Simulation summary

Crystal	Symmetry	Case	Functional	Mean atomic volume [A^3/atom]
intermetallic W2Mo2Ru3Rh	No. 6	-3.6% uniaxial strain along [100]	PET-OMat-S (machine-learned potential)	15